{"compound": "CuAu-type InGaAs2", "system": "copper replacing gallium (CuGa), M_tot = 1 μ_B at q = -1, M_tot = 0 μ_B at q = -2", "method": "HISS", "remark": "such values missed their lab check", "relaxation energy in charge state -1, from the equilibrium geometry of charge state -2 [eV]": 0.10, "dimensionless Huang–Rhys coupling constant S for the defect relaxing in charge state -1 from its charge -2 geometry": 7.6, "effective harmonic phonon energy of the q = -1 potential energy curve in the -1/-2 configuration coordinate diagram [meV]": 12, "relaxation energy in charge state -2, from the equilibrium geometry of charge state -1 [eV]": 0.11, "dimensionless Huang–Rhys coupling constant S for the defect relaxing in charge state -2 from its charge -1 geometry": 7.7, "effective harmonic phonon energy of the q = -2 potential energy curve in the -1/-2 configuration coordinate diagram [meV]": 12}
{"compound": "cubic In2O3", "system": "defect pair of interstitial oxygen and interstitial hydrogen (O_i–H_i), total spin moment of 0 μB in the +1 charge state and 1 μB in the 0 charge state, with a metastable structure in the +1 charge state", "method": "r2SCAN", "remark": "one charge is never the lowest (negative U); from an extrapolated curve; such values missed their lab check", "relaxation energy in charge state +1, from the equilibrium geometry of charge state 0 [eV]": 1.45, "relaxation energy in charge state 0, from the equilibrium geometry of charge state +1 [eV]": 3.20}
{"compound": "c-Si", "system": "defect pair of zinc on a lattice site and zinc on a lattice site (ZnSi–ZnSi), M_tot = 1 μ_B at q = -1, M_tot = 0 μ_B at q = -2", "method": "r2SCAN", "remark": "depends on the cell's size; such values missed their lab check", "relaxation energy in charge state -1, from the equilibrium geometry of charge state -2 [eV]": 0.02, "dimensionless Huang–Rhys coupling constant S for the defect relaxing in charge state -1 from its charge -2 geometry": 0.90, "effective harmonic phonon energy of the q = -1 potential energy curve in the -1/-2 configuration coordinate diagram [meV]": 25, "relaxation energy in charge state -2, from the equilibrium geometry of charge state -1 [eV]": 0.03, "dimensionless Huang–Rhys coupling constant S for the defect relaxing in charge state -2 from its charge -1 geometry": 0.97, "effective harmonic phonon energy of the q = -2 potential energy curve in the -1/-2 configuration coordinate diagram [meV]": 26}
{"compound": "monoclinic HfO2", "space_group": "P21/c", "system": "Sn on Hf's site next to interstitial H, net spin 0 μB at charge -1 and 1 μB at charge -2, in a metastable form at charge -1", "method": "r2SCAN", "remark": "one charge is never the lowest (negative U); the pair isn't bound at some charges; such values missed their lab check", "relaxation energy in charge state -1, from the equilibrium geometry of charge state -2 [eV]": 1.25, "dimensionless Huang–Rhys coupling constant S for the defect relaxing in charge state -1 from its charge -2 geometry": 25, "effective harmonic phonon energy of the q = -1 potential energy curve in the -1/-2 configuration coordinate diagram [meV]": 45, "effective harmonic phonon energy of the q = -2 potential energy curve in the -1/-2 configuration coordinate diagram [meV]": 35}
{"compound": "α-Al2O3", "space_group": "R-3c, rhombohedral", "system": "fluorine replacing oxygen (FO), M_tot = 0 μ_B at q = +1, M_tot = 1 μ_B at q = 0", "method": "HISS", "remark": "one charge is never the lowest (negative U); from an extrapolated curve; such values missed their lab check", "relaxation energy in charge state 0, from the equilibrium geometry of charge state +1 [eV]": 2.50, "dimensionless Huang–Rhys coupling constant S for the defect relaxing in charge state 0 from its charge +1 geometry": 43}
{"compound": "HfZrO4", "space_group": "Pc", "system": "Al on Hf's site, net spin 2 μB at charge +1 and 1 μB at charge 0", "method": "DD-r2SCAN", "remark": "the same atoms are lower as another defect; from an extrapolated curve; such values missed their lab check", "relaxation energy in charge state +1, from the equilibrium geometry of charge state 0 [eV]": 1.16, "dimensionless Huang–Rhys coupling constant S for the defect relaxing in charge state +1 from its charge 0 geometry": 38}
{"compound": "4H-SiC", "space_group": "P63mc", "system": "As on Si's site next to Sc on Si's site, on the hexagonal site of Si and the quasi-cubic site of Si, net spin 1 μB at charge +1 and 0 μB at charge 0", "method": "HSE06", "remark": "such values missed their lab check", "relaxation energy in charge state +1, from the equilibrium geometry of charge state 0 [eV]": 0.35, "dimensionless Huang–Rhys coupling constant S for the defect relaxing in charge state +1 from its charge 0 geometry": 6.3, "effective harmonic phonon energy of the q = +1 potential energy curve in the +1/0 configuration coordinate diagram [meV]": 47, "relaxation energy in charge state 0, from the equilibrium geometry of charge state +1 [eV]": 0.44, "dimensionless Huang–Rhys coupling constant S for the defect relaxing in charge state 0 from its charge +1 geometry": 7.7, "effective harmonic phonon energy of the q = 0 potential energy curve in the +1/0 configuration coordinate diagram [meV]": 50}
{"compound": "A-type La2O3", "system": "nitrogen replacing oxygen (NO), M_tot = 0 μ_B at q = +5, M_tot = 1 μ_B at q = +4", "method": "DD-r2SCAN", "remark": "an unsure charge correction; such values missed their lab check", "relaxation energy in charge state +5, from the equilibrium geometry of charge state +4 [eV]": 1.46, "dimensionless Huang–Rhys coupling constant S for the defect relaxing in charge state +5 from its charge +4 geometry": 45, "effective harmonic phonon energy of the q = +5 potential energy curve in the +5/+4 configuration coordinate diagram [meV]": 29, "relaxation energy in charge state +4, from the equilibrium geometry of charge state +5 [eV]": 1.55, "dimensionless Huang–Rhys coupling constant S for the defect relaxing in charge state +4 from its charge +5 geometry": 49, "effective harmonic phonon energy of the q = +4 potential energy curve in the +5/+4 configuration coordinate diagram [meV]": 28}
{"compound": "zinc-blende GaAs", "system": "palladium replacing gallium (PdGa), M_tot = 2 μ_B at q = -1, M_tot = 1 μ_B at q = -2", "method": "HSE06", "remark": "the spin is unsure; such values missed their lab check", "relaxation energy in charge state -1, from the equilibrium geometry of charge state -2 [eV]": 0.16, "dimensionless Huang–Rhys coupling constant S for the defect relaxing in charge state -1 from its charge -2 geometry": 14, "effective harmonic phonon energy of the q = -1 potential energy curve in the -1/-2 configuration coordinate diagram [meV]": 11, "relaxation energy in charge state -2, from the equilibrium geometry of charge state -1 [eV]": 0.15, "dimensionless Huang–Rhys coupling constant S for the defect relaxing in charge state -2 from its charge -1 geometry": 13, "effective harmonic phonon energy of the q = -2 potential energy curve in the -1/-2 configuration coordinate diagram [meV]": 11}
{"compound": "rutile SnO2", "space_group": "P42/mnm, tetragonal", "system": "carbon replacing oxygen (CO), total magnetization 0 μB (charge +4) and 1 μB (charge +3), defect in a metastable atomic configuration at charges +4 and +3", "method": "HSE06", "remark": "it has rearranged away from the named sites; one charge is never the lowest (negative U); the same atoms are lower as another defect; from an extrapolated curve; such values missed their lab check", "relaxation energy in charge state +3, from the equilibrium geometry of charge state +4 [eV]": 1.31, "dimensionless Huang–Rhys coupling constant S for the defect relaxing in charge state +3 from its charge +4 geometry": 39}
{"compound": "monoclinic ZrO2", "space_group": "P21/c", "system": "As on O's site, on the O site with 3 Zr neighbours at a mean 2.09 Å, net spin 0 μB at charge +1 and 1 μB at charge 0, in a metastable form at charge +1", "method": "r2SCAN", "remark": "it has rearranged away from the named sites; a lower electronic state was found; one charge is never the lowest (negative U); such values missed their lab check", "relaxation energy in charge state +1, from the equilibrium geometry of charge state 0 [eV]": 1.58, "dimensionless Huang–Rhys coupling constant S for the defect relaxing in charge state +1 from its charge 0 geometry": 43, "effective harmonic phonon energy of the q = +1 potential energy curve in the +1/0 configuration coordinate diagram [meV]": 33, "relaxation energy in charge state 0, from the equilibrium geometry of charge state +1 [eV]": 1.41, "dimensionless Huang–Rhys coupling constant S for the defect relaxing in charge state 0 from its charge +1 geometry": 56, "effective harmonic phonon energy of the q = 0 potential energy curve in the +1/0 configuration coordinate diagram [meV]": 21}
{"compound": "monoclinic Ga2O3", "system": "defect pair of a vacant gallium site and calcium replacing gallium (VGa–CaGa), 4-fold O-coordinated Ga site (mean distance 1.84 Å) and 6-fold O-coordinated Ga site (mean distance 2.00 Å), total magnetic moment 1 μB for q = -1 and 0 μB for q = -2", "method": "DD-r2SCAN", "remark": "one charge is never the lowest (negative U); such values missed their lab check", "relaxation energy in charge state -1, from the equilibrium geometry of charge state -2 [eV]": 1.80, "dimensionless Huang–Rhys coupling constant S for the defect relaxing in charge state -1 from its charge -2 geometry": 51, "effective harmonic phonon energy of the q = -1 potential energy curve in the -1/-2 configuration coordinate diagram [meV]": 32, "relaxation energy in charge state -2, from the equilibrium geometry of charge state -1 [eV]": 1.77, "dimensionless Huang–Rhys coupling constant S for the defect relaxing in charge state -2 from its charge -1 geometry": 52, "effective harmonic phonon energy of the q = -2 potential energy curve in the -1/-2 configuration coordinate diagram [meV]": 30}
{"compound": "wurtzite AlN", "system": "defect pair of a vacant aluminum site and carbon replacing nitrogen (VAl–CN), total spin moment of 1 μB in the +1 charge state and 0 μB in the 0 charge state, with a metastable structure in the +1 charge state", "method": "r2SCAN", "remark": "it has rearranged away from the named sites; one charge is never the lowest (negative U); the same atoms are lower as another defect; such values missed their lab check", "relaxation energy in charge state +1, from the equilibrium geometry of charge state 0 [eV]": 0.73, "dimensionless Huang–Rhys coupling constant S for the defect relaxing in charge state +1 from its charge 0 geometry": 14, "effective harmonic phonon energy of the q = +1 potential energy curve in the +1/0 configuration coordinate diagram [meV]": 43, "relaxation energy in charge state 0, from the equilibrium geometry of charge state +1 [eV]": 0.93, "dimensionless Huang–Rhys coupling constant S for the defect relaxing in charge state 0 from its charge +1 geometry": 17, "effective harmonic phonon energy of the q = 0 potential energy curve in the +1/0 configuration coordinate diagram [meV]": 49}
{"compound": "wurtzite GaN", "system": "defect pair of interstitial hydrogen and phosphorus replacing nitrogen (H_i–P_N), total spin moment of 1 μB in the 0 charge state and 0 μB in the -1 charge state, with a metastable structure in the 0 charge state", "method": "DD-r2SCAN", "remark": "one charge is never the lowest (negative U); such values missed their lab check", "relaxation energy in charge state 0, from the equilibrium geometry of charge state -1 [eV]": 0.65, "dimensionless Huang–Rhys coupling constant S for the defect relaxing in charge state 0 from its charge -1 geometry": 16, "effective harmonic phonon energy of the q = 0 potential energy curve in the 0/-1 configuration coordinate diagram [meV]": 36, "relaxation energy in charge state -1, from the equilibrium geometry of charge state 0 [eV]": 1.01, "dimensionless Huang–Rhys coupling constant S for the defect relaxing in charge state -1 from its charge 0 geometry": 20, "effective harmonic phonon energy of the q = -1 potential energy curve in the 0/-1 configuration coordinate diagram [meV]": 47}
{"compound": "alpha-quartz SiO2", "space_group": "P3221", "system": "vacancy of Si next to interstitial H, net spin 1 μB at charge -2 and 0 μB at charge -3, in a metastable form at charge -3", "method": "HISS", "remark": "one charge is never the lowest (negative U); an unsure charge correction; such values missed their lab check", "relaxation energy in charge state -2, from the equilibrium geometry of charge state -3 [eV]": 1.79, "relaxation energy in charge state -3, from the equilibrium geometry of charge state -2 [eV]": 2.67}
{"compound": "tetragonal SrTiO3", "space_group": "I4/mcm", "system": "Re on Ti's site, net spin 2 μB at charge +1 and 3 μB at charge 0", "method": "r2SCAN", "remark": "depends on the cell's size; may include a distortion of the host itself; such values missed their lab check", "relaxation energy in charge state +1, from the equilibrium geometry of charge state 0 [eV]": 0.70, "dimensionless Huang–Rhys coupling constant S for the defect relaxing in charge state +1 from its charge 0 geometry": 12, "effective harmonic phonon energy of the q = +1 potential energy curve in the +1/0 configuration coordinate diagram [meV]": 43, "relaxation energy in charge state 0, from the equilibrium geometry of charge state +1 [eV]": 0.64, "dimensionless Huang–Rhys coupling constant S for the defect relaxing in charge state 0 from its charge +1 geometry": 11, "effective harmonic phonon energy of the q = 0 potential energy curve in the +1/0 configuration coordinate diagram [meV]": 41}